Simulation summary

At the optB86b-vdW level, Zr2Al3 (space group Cmcm) shows a density of states within about 0.2 eV of the Fermi energy of 0.384 states/eV per atom.
According to HSE, Ag4Sn (space group C2/m) ((100) biaxial strain, ε = +1.2%) (remark: doubtful) has a density of states within about 0.2 eV of the Fermi energy of 0.214 states/eV per atom.
At the HSE level, Fe4Pt3Ni (space group C2/m) shows a density of states within about 0.2 eV of the Fermi energy of 0.381 states/eV per atom, a spin polarization P close to the Fermi level of -55.66 % and a max. atomic spin moment ms of 3.404 μ_B.
At the HSE level, BaPdAs (space group P-6m2) (remark: doubtful: the average over energy may be far from the value at the Fermi level itself, and can even change the other way) shows a density of states within about 0.2 eV of the Fermi energy of 0.399 states/eV per atom.
According to HISS, La2Pd4In3Si (space group P-4m2) (remark: doubtful) has a density of states within about 0.2 eV of the Fermi energy of 0.458 states/eV per atom.
According to rMS-RPBEl, GaPbBi2 (space group Fm-3m) (remark: doubtful) has a density of states within about 0.2 eV of the Fermi energy of 0.658 states/eV per atom and a mean Fermi speed of 9.476 10⁵ m/s.
At the HSE03 level, Ti5Mo4 (space group P-3m1) shows a density of states within about 0.2 eV of the Fermi energy of 0.865 states/eV per atom.
According to HSE, PdCuPTe2 (space group Cmc21) has a density of states within about 0.2 eV of the Fermi energy of 0.204 states/eV per atom.
According to HISS, LuGeSi (space group Cmcm) (on the lattice of YGeSi) has a density of states within about 0.2 eV of the Fermi energy of 0.312 states/eV per atom.
According to HSE, Ti2W3Ni (space group C2) has a density of states within about 0.2 eV of the Fermi energy of 0.512 states/eV per atom.
At the SCAN+rVV10 level, Mg4RhHg2Ag (space group R-3m) shows a density of states within about 0.2 eV of the Fermi energy of 0.314 states/eV per atom.
At the HSE level, In2Al2NAs3 (space group P3m1) shows a density of states within about 0.2 eV of the Fermi energy of 0.048 states/eV per atom.